Computed values

When CsK8Br (310) (I4/mmm, #139) is calculated with r2SCAN+rVV10, the vacuum work function is 2.16 eV.

When the (11-28) surface of Hf3VB8 (P6/mmm) is calculated with LDA, the vacuum work function is 4.38 eV.

We ran r2SCAN on Ag (211) and found that its vacuum work function is 4.19 eV. In experiments on Ag (Fm-3m), the work function is 4.26 eV (pure bulk).

When the (11-2) surface of Mn3Ni2Zn (C2/m) is calculated with r2SCAN, the vacuum work function is 4.61 eV.